Simulation summary

monolayer GaSe-type AlSe on a polar monolayer of α-In2Se3-type Ga2Se3, 1×1 on 1×1 cells, the polar layer strained to fit, the polar layer's dipole away from GaSe-type AlSe, which lies on its sixfold side | rev-vdW-DF2 with spin-orbit coupling (remark: not checked against measurements) | conduction band offset (GaSe-type AlSe's edge minus the polar layer's): 0.948 eV | conduction band edge of GaSe-type AlSe relative to the vacuum below the polar layer: -2.992 eV
vertical stack of monolayer PtS2 (top) and polar monolayer CuBiP2S6 (bottom), (√3×√3)R30° on (1×1), polar layer strained to fit, with PtS2 on its Cu-bearing face and its dipole pointing toward that face | HSE06 on r2SCAN+rVV10 geometries (remark: not checked against measurements) | conduction band offset (PtS2's edge minus the polar layer's): -0.928 eV | conduction band edge of PtS2 relative to the vacuum below the polar layer: -4.574 eV
PtS2/Al2Te3 heterobilayer with polar α-In2Se3-type Al2Te3, PtS2 (2×2) rotated 30° on the six-coordinate face of the polar monolayer (√3×√3), the latter strained to match and polarized away from the interface | optB86b-vdW (remark: not checked against measurements) | conduction band offset (PtS2's edge minus the polar layer's): 0.296 eV | conduction band edge of PtS2 relative to the vacuum below the polar layer: -3.256 eV